Crystal & Space group & System & Method & Quadrupolar splitting for Au [mm/s] & Au-site V$_{zz}$ [×10²¹ V/m²] & EFG asymmetry (Au) \\
\hline
Y$_2$RuAuGa$_4$ & Amm2 & 197Au Mössbauer effect & r2SCAN meta-GGA & 2.11 & 19.6 & 0.30 \\